- TiW (Pmmn), neutral vacant tungsten site (next to 8 Ti and 6 W), 32-atom supercell, Ti-rich conditions: HSE06 (remark: doubtful: it includes the strain energy of another functional's geometry) formation enthalpy 5.35 eV
- CdPbSe4Sn2 (P2/m), neutral tin-on-cadmium antisite defect, 32-atom cell, chemical potentials of the pure elements: PBEsol formation enthalpy -0.05 eV
- CsF6HgRb (P3m1), neutral vacant fluorine site (3-fold site), 27-atom cell, chemical potentials of the pure elements: PET-MAD-S 1.6 (machine-learned potential) (remark: doubtful: the cells may differ in a second way, such as a distortion that only some of them made, so their differences needn't come from the stated change) formation enthalpy 0.42 eV
- As2AuGe (I-42d), neutral vacant gold site, 32-atom cell, chemical potentials of the pure elements: HSE06 (remark: doubtful: it includes the strain energy of another functional's geometry) formation enthalpy 1.27 eV
- Au7GaSb2Sn2 (I4/mmm), neutral tin-on-gold antisite defect (6-fold site), 24-atom cell, chemical potentials of the pure elements: SOGGA (remark: doubtful: it includes the strain energy of another functional's geometry) formation enthalpy 0.16 eV
- Hf6InN (R-3), neutral helium interstitial, 32-atom cell, chemical potentials of the pure elements: optB86b-vdW (remark: doubtful: it includes the strain energy of another functional's geometry) formation enthalpy 2.83 eV
- Ga2SnTi5 (Fmmm), neutral vacant tin site, 32-atom cell, chemical potentials of the pure elements: PBEsol formation enthalpy 3.77 eV
- Ta3W2 (I4/mmm), neutral Ta-on-W antisite, 25-atom cell, W-rich: r2SCAN formation enthalpy 0.43 eV